DFT results

formula  method  remark  Eth (thermochemical, 0 K) [eV]
gas-phase dissociative electron attachment e⁻ + W(iPr)F5 → W(iPr)F4 + F⁻  ωB97M-V//ωB97X-D3(BJ)  not checked against measurements  0.87
gas-phase ion-pair formation e⁻ + MgCl(OSiMe3) → Mg(OSiMe3)⁺ (rearranged) + Cl⁻ + e⁻  PBE0-D3(BJ)//ωB97X-D3(BJ)  not checked against measurements  8.20